DFT results

[r²SCAN+rVV10] BePaRbSe4 in P21/m: band centre from the valence band top (filled shells, Se 4p) = -2.47 eV
[r²SCAN+rVV10] Ag2NaS4Sb in I-42m: band centre from the valence band top (filled shells, S 3p) = -2.76 eV
[r²SCAN+rVV10] AsClSe in P21/c: band centre from the valence band top (filled shells, Cl 3p) = -3.19 eV
[r²SCAN+rVV10] PS2ScSe2 in P-1: band centre from the valence band top (filled shells, S 3p) = -3.05 eV
[r²SCAN+rVV10] CuIn5Te8 in C2: band centre from the valence band top (filled shells, Te 5s) = -11.22 eV, electrons per atom (filled shells, Te 5p) = 4.3, band centre from the valence band top (filled shells, Te 5p) = -2.73 eV
[r²SCAN+rVV10] Br3ClPu in Imma: band centre from the valence band top (filled shells, Cl 3p) = -2.70 eV
[r²SCAN+rVV10] I6InRb2Sb in R3: band centre from the valence band top (filled shells, Sb 5s) = -9.69 eV, electrons per atom (filled shells, Sb 5p) = 2.5, electrons per atom (filled shells, I 5p) = 5.4, band centre from the valence band top (filled shells, I 5p) = -3.21 eV
[r²SCAN+rVV10] AtBrGa2 in C2/m: band centre from the valence band top (filled shells, Br 4p) = -4.34 eV